Calculated properties

monoclinic gallium oxide, Ga monovacancy paired with Mg on the Ga site (V_Ga–Mg_Ga), on the 4-fold O-coordinated Ga site (mean Ga–O 1.84 Å) and the 6-fold O-coordinated Ga site (mean Ga–O 2.00 Å), magnetic moment 1 μB in the +1 charge state and 2 μB in the 0 state, metastable configuration for charges +1 and 0
functional: r2SCAN
remark: the same atoms are lower as another defect; may be a broken-symmetry spin state; one charge is never the lowest (negative U); the pair isn't bound at some charges; such energies were too low in their lab check
vertical emission energy for radiative capture of an electron by the defect in charge state +1: 1.87 eV

β-Si₃N₄ (0001) slab with 6.0 surface NH₂ and 6.0 surface NH per square nanometer, etch step (*N)2Si(OH)2 + H2O(g) + NH3(g) → (*N)Si(OH)3 + *NH + NH3(g) (H2O breaking the Si-N back bond, with NH3 as the proton's relay; once the site has reacted with 1 H2O; the site also has a dative bond to *NH2), A = 1.50 nm² per surface cell
functional: rev-vdW-DF2//r2SCAN+rVV10
remark: not checked against measurements
joint adsorption energy of both molecules prior to reaction, with negative values for bound states: -0.91 eV

amorphous In-Ga-Zn oxide (In:Ga:Zn = 2:1:3), H atom (neighbours Zn at 1.65 Å (which has 3 O), Ga at 1.77 Å (4 O); nearest O at 2.52 and 2.54 Å) at an O vacancy with one H 3.5 Å away (charge 0; as H on metal; the missing O was bonded to 1 Ga and 3 Zn; the metals nearest to the vacant site are Zn at 1.6 Å, Zn at 2.0 Å, Zn at 2.0 Å, Zn at 2.2 Å and Zn at 3.2 Å)
functional: HSE06 on r2SCAN geometries
remark: a learned potential made the glass; this form is never the stable one in HSE06
spin-up minus spin-down s-electron count in the atomic PAW sphere: 0.001 electrons

hydroxylated (-111)-oriented monoclinic HfO₂ surface with 2.3 × 10¹⁴ terminal and 2.3 × 10¹⁴ bridging OH per cm², band of the O-H stretch of OH bonded to Hf (one mode per cell) at the reacting site before the step O-H* + ZrCl4 → O-ZrCl3* + HCl, A_cell = 1.3 nm²
functional: PBEsol
⟨d⟩ of the stretching bonds: 0.972 Å

4H-silicon carbide (space group P6₃mc), Be on the C site (Be_C), 4H polytype, charge -1, C1 but nearly C3v symmetry
functional: HSE06 at r2SCAN's lattice
average distance between the defect Be atom and 4 neighboring Si atoms: 1.993 Å

2H-WSe2 (space group P63/mmc), Cl on Se's site next to N on Se's site, 2H polytype, at the measured lattice, charge 0, C3v symmetry, local vibrational mode: the 3rd highest of 3, mostly of atoms other than the defect's N and Cl, in a phonon gap
functional: r2SCAN
remark: its lab check passed, but had no case like this
harmonic ¹⁴N → ¹⁵N isotope shift for the defect N atom: -0.1 cm⁻¹

amorphous In-Ga oxide (In:Ga = 1:5), O atom (bonded to 1 In and 2 Ga at 1.81 to 2.30 Å), defect-free, quenched sample 3
functional: r2SCAN
remark: such values missed their lab check; a learned potential made the glass
electric quadrupole coupling constant C_Q of the O-17 nucleus: 5.66 MHz
quadrupole asymmetry parameter η: 0.44

cubic GaSb (gallium antimonide) (space group F-43m), substitutional Cu on the Ga site at the Ga-core 30° Shockley partial, Burgers vector 1/6⟨112⟩, line along ⟨110⟩, glide plane (111), core structure: glide set, with its core atoms paired along the line, one defect per 17.3 Å of line
functional: r2SCAN
nearest-neighbor distance of Cu in bulk, q = -2: 2.51 Å
Löwdin charge of Cu in the bulk, charge state -2: 0.66 e

an extra Rh atom in phosphosilicate glass with one P to eight Si, charge +3, Fermi level at mid-gap, mean over cells' lowest sites
functional: HSE06 on r2SCAN geometries
remark: not checked against measurements; the glass is a bond-switching model
insertion energy relative to an isolated Rh atom: 3.83 eV

reaction Co(iPr-dad)2(g) + 3/2 Al(CH3)2Cl(g) → CoAl(s) + 1/2 AlCl3(g) + 13/6 CH3CHCH2(g) + 5/2 C2H4(g) + 4 HCN(g) + 7/2 CH4(g), iPr-dad: 1,4-diisopropyl-1,4-diazabutadiene
functional: ωB97M(2) with measured sublimation enthalpies and rev-vdW-DF2's formation energy of the solid
remark: the same calculation in ωB97M-V missed its lab check
ΔHr at 298 K: 4.60 eV

a-GaZnO (Ga:Zn = 1:2), Zn atom (neighbours O at 1.89, 1.95, 1.95 and 2.02 Å; nearest metal Zn at 2.75 Å), defect-free, melt-quenched sample 7
functional: LAK ΔSCF on r2SCAN geometries
remark: not checked against measurements; a learned potential made the glass
Zn 2p binding energy relative to the average for zinc in the defect-free film: 0.14 eV

bare Au(111), ordered monolayer of the phosphonic acid C11H26NO3P (R-PO(OH)2 → RPO3H* + ½ H2, R = 11-aminoundecyl), 3.43 molecules per nm², 1 per cell
functional: optB88-vdW on rev-vdW-DF2 geometries
remark: not checked against measurements; without the herringbone reconstruction
ΔE_rxn per molecule (vs uncoated surface + gas, negative if favourable): -1.83 eV

CH₃C(CH₃)CH₃(ads) → CH₃C(CH₂)CH₃(ads) + H(ads) on RuAl(110) with mixed Al/Ru termination
functional: optB88-vdW//rev-vdW-DF2
remark: not checked against measurements
surface reaction energy ΔE, each adsorbate in its own cell: -0.78 eV

gaseous HfCl3(Me-amd), name: trichloro(N,N'-dimethylacetamidinato)hafnium
functional: binary-encounter-Bethe (BEB) theory on G0W0 levels//ωB97X-D3(BJ)
remark: not checked against measurements
σ_ion (total, electron impact, 70 eV): 29.6 Å²
σ_ion (total, electron impact, 100 eV): 28.6 Å²
σ_ion (total, electron impact, 200 eV): 22.5 Å²
σ_ion (total, electron impact, 500 eV): 13.1 Å²
σ_ion (total, electron impact, 1000 eV): 7.88 Å²

α-quartz silica (space group P3₂21), P on the Si site paired with C on the O site (P_Si–C_O), M_tot = 1 μ_B at q = +2, M_tot = 2 μ_B at q = +1, metastable state at q = +1
functional: DD-r2SCAN
remark: one charge is never the lowest (negative U); it has rearranged away from the named sites; the pair isn't bound at some charges
configuration coordinate displacement ΔQ for the +2/+1 transition: 10.82 amu^½ Å
maximum atomic displacement between charge states +2 and +1: 0.76 Å

a-InGaO (In:Ga = 1:2), O atom (bonded to 2 In and 1 Ga; 3.34 Å from the defect) at an O vacancy (charge +2; the missing O was bonded to 3 Ga; nearest metals Ga at 2.1 Å, Ga at 2.4 Å, Ga at 2.5 Å, In at 3.2 Å and Ga at 3.3 Å)
functional: HSE06 on r2SCAN geometries
remark: such values missed their lab check; a learned potential made the glass
electric quadrupole coupling constant C_Q of the O-17 nucleus: 5.38 MHz